Calculated properties

We ran r²SCAN+D3(BJ) on neutral interstitial Hf in ZrHf2S4Se2 (C2/m) (27-atom cell) and found that its greatest distance moved by any host atom is 0.125 Å. When a neutral interstitial O atom in ordered WSe0.25Te1.75 (Cm) (24-atom cell) is calculated with r²SCAN+rVV10, the greatest distance moved by any host atom is 0.091 Å. When neutral interstitial N in zinc-blende GaN (32-atom cell) is calculated with PBE, the greatest distance moved by any host atom is 0.646 Å. We ran PBE+D3(BJ) on a neutral interstitial H atom in ordered Cd0.5Hg0.5I2 (P-4m2) (24-atom cell) and found that its greatest distance moved by any host atom is 0.283 Å. We ran r2SCAN on a neutral interstitial Cu atom in Cr2F5 (C2/c) (28-atom cell) and found that its greatest distance moved by any host atom is 0.217 Å. We ran PBE on neutral interstitial O in rosiaite-type SrSb2O6 (27-atom cell) and found that its greatest distance moved by any host atom is 0.868 Å. When a neutral interstitial C atom in B1 InN (32-atom cell) is calculated with PBE, the greatest distance moved by any host atom is 0.643 Å. When neutral interstitial Nb in Nb5Se4 (I4/m) (27-atom cell) is calculated with PBEsol, the greatest distance moved by any host atom is 0.262 Å. When neutral interstitial Sc in AlScCO (P63mc) (32-atom cell) is calculated with PBEsol, the greatest distance moved by any host atom is 0.245 Å. When a neutral H interstitial in LiMg (Amm2) (under -1.5% of biaxial strain in the (10-10) plane, 32-atom cell) is calculated with PBE, the greatest distance moved by any host atom is 0.076 Å. We ran r2SCAN on a neutral Si vacancy (next to 1 C) in Si3C (R-3m) (32-atom cell) and found that its greatest distance moved by any host atom is 0.456 Å. We ran PBEsol on neutral interstitial Ta in Ta4GaSe8 (F-43m) (26-atom cell) and found that its greatest distance moved by any host atom is 0.391 Å. We ran PBE on a neutral Se interstitial in Zn4SSe2Te (P3m1) (32-atom cell) and found that its greatest distance moved by any host atom is 1.045 Å. We ran LDA on neutral interstitial Ag in AgLi5Cl6 (C2/m) (24-atom cell) and found that its greatest distance moved by any host atom is 0.458 Å. When a neutral interstitial Cu atom in AlIn2As3 (Cm) (30-atom cell) is calculated with PBE, the greatest distance moved by any host atom is 0.126 Å. When neutral interstitial Zr in alpha-Zr (36-atom cell) is calculated with PBEsol, the greatest distance moved by any host atom is 0.416 Å.